DFT results

We ran GGA-PBEsol on La2Ag3CuAl4 (space group P-4m2) and found that its mean density of states in a window of roughly ±0.4 eV centred on E_F is 0.651 states/eV per atom.

We ran HSE on tellurium on the phosphorus site (site 1 of 2) in B7N5P2 (space group R3m) (dopant: Te, 25%) and found that its mean density of states in a window of roughly ±0.4 eV centred on E_F is 0.052 states/eV per atom.

We ran GGA-PBEsol on arsenic on the phosphorus site (site 3 of 3) in La2Pd3AgP4 (space group P-4m2) (dopant: As, 12.5%) and found that its mean density of states in a window of roughly ±0.4 eV centred on E_F is 0.315 states/eV per atom.

We ran GGA-PBEsol on zirconium on the tantalum site (next to 4 Ta and 4 W) in Ta4W3 (space group R-3m) (sublattice concentration 1/16) and found that its mean density of states in a window of roughly ±0.4 eV centred on E_F is 0.870 states/eV per atom.

When Pd15AgSn4 (space group P4/mmm) is calculated with N12, the mean density of states in a window of roughly ±0.4 eV centred on E_F is 0.634 states/eV per atom.

We ran r2SCAN+SOC on A15 V3Au (space group Pm-3n) and found that its mean density of states in a window of roughly ±0.4 eV centred on E_F is 1.334 states/eV per atom.

We ran r2SCAN+D3(BJ) on a neutral Ta-on-W antisite (site 1 of 2) in Ta2W2S5Se3 (space group P3m1) (36-atom cell) and found that its mean density of states in a window of roughly ±0.4 eV centred on E_F is 0.418 states/eV per atom.

When Sr2AuCu3Sn4 (space group C222) is calculated with r²SCAN, the mean density of states in a window of roughly ±0.4 eV centred on E_F is 0.385 states/eV per atom.

When Pt3Sn4 (space group C2/m) is calculated with GGA-PBEsol, the mean density of states in a window of roughly ±0.4 eV centred on E_F is 0.330 states/eV per atom.

We ran r²SCAN on a neutral Ti vacancy in TiNb4C4 (space group I4/m) (36-atom cell) and found that its mean density of states in a window of roughly ±0.4 eV centred on E_F is 0.320 states/eV per atom.

When TiVNi2Si4 (space group I4/mmm) is calculated with WC, the mean density of states in a window of roughly ±0.4 eV centred on E_F is 0.645 states/eV per atom.

We ran HSEsol on gallium on the indium site in ScNi9In2 (space group C2/m) (sublattice concentration 1/6) (remark: doubtful: the run may have ended in a false, metastable or unconverged electronic or spin state) and found that its mean density of states in a window of roughly ±0.4 eV centred on E_F is 0.323 states/eV per atom, its spin polarization near the Fermi level is -15.29 %, its net spin magnetisation per cell is 17.97 Bohr magnetons and its maximum spin magnetic moment on a single atom is 0.874 Bohr magnetons.